Q: What does ωB97M(2) with measured sublimation enthalpies give for the reaction Ru(hfac)2(CO)2(g) + 6 NH3(g) → Ru(s) + 6 HCN(g) + 6 CO(g) + H2(g) + 12 HF(g) (hfac: hexafluoroacetylacetonate) (remark: the same calculation in ωB97M-V missed its lab check)?
A: The heat of reaction at 298 K (ΔH) is 7.86 eV.

Q: What does ωB97M-V with measured sublimation enthalpies and rev-vdW-DF2's formation energy of the solid give for the reaction Cu(hfac)2(g) + 2 Al(C2H5)3(g) → CuAl2(s) + 3/2 CF3CHCHC(CF3)O(g) + 6 C2H4(g) + 5/2 CO(g) + H2(g) + 3 HF(g) (hfac: hexafluoroacetylacetonate) (remark: this method missed its lab check)?
A: The heat of reaction at 298 K (ΔH) is 4.44 eV.

Q: What does ωB97M(2) with measured sublimation enthalpies give for the reaction CoCp(CO)2(g) + 5/14 (CH3)3CNH2(g) → Co(s) + 15/14 CpH(g) + 5/14 CH3C(CH2)NH2(g) + 2 CO(g) (remark: the same calculation in ωB97M-V missed its lab check)?
A: The heat of reaction at 298 K (ΔH) is 3.60 eV.

Task: estimate the ωB97M-V with measured sublimation enthalpies result for the reaction Rh(MeCp)(chd)(g) + 33/2 O3(g) → Rh(s) + C6H6(g) + 6 CO2(g) + 33/2 O2(g) + 9/2 H2O(g) (chd: 1,3-cyclohexadiene) (remark: this method missed its lab check).
Answer: heat of reaction at 298 K (ΔH) -67.91 eV

Task: estimate the CCSD(T) with measured sublimation enthalpies result for the reaction Ni(CH2CHCH2)2(g) + 17/2 O2(g) → Ni(s) + 6 CO2(g) + 5 H2O(g).
Answer: heat of reaction at 298 K (ΔH) -38.63 eV

Q: What does ωB97M(2) with measured sublimation enthalpies and rev-vdW-DF2's formation energy of the solid give for the reaction TiCpCl3(g) + 17/3 SiH2Cl2(g) → TiSi2(s) + 5/3 CH3CCH(g) + 11/3 SiCl2(g) + 4/3 H2(g) + 7 HCl(g) (remark: the same calculation in ωB97M-V missed its lab check)?
A: The heat of reaction at 298 K (ΔH) is 13.00 eV.

Q: What does ωB97M-V with measured sublimation enthalpies give for WCl6(g) + 3 CH3CH2OH(g) → W(s) + 3 CH3CHO(g) + 6 HCl(g) (remark: this method missed its lab check)?
A: The heat of reaction at 298 K (ΔH) is 1.75 eV.

Task: estimate the CCSD(T) with measured sublimation enthalpies result for the reaction Pt(acac)2(g) + 3 HCHO(g) → Pt(s) + 3 C2H4(g) + 7 CO(g) + 4 H2(g) (acac: acetylacetonate).
Answer: heat of reaction at 298 K (ΔH) 3.06 eV

Task: estimate the ωB97M(2) with measured sublimation enthalpies and rev-vdW-DF2's formation energy of the solid result for RuF5(g) + 4/3 Al(CH3)3(g) → RuAl(s) + 1/3 AlF3(g) + 4 CH3F(g) (remark: the same calculation in ωB97M-V missed its lab check).
Answer: heat of reaction at 298 K (ΔH) -5.80 eV

Q: What does ωB97M-V with measured sublimation enthalpies and rev-vdW-DF2's formation energy of the solid give for the reaction Co(acac)3(g) + 4 SiH3Cl(g) → CoSi2(s) + 3 CH3CCH(g) + 2 SiCl2(g) + 6 CO(g) + 21/2 H2(g) (acac: acetylacetonate) (remark: this method missed its lab check)?
A: The heat of reaction at 298 K (ΔH) is 12.19 eV.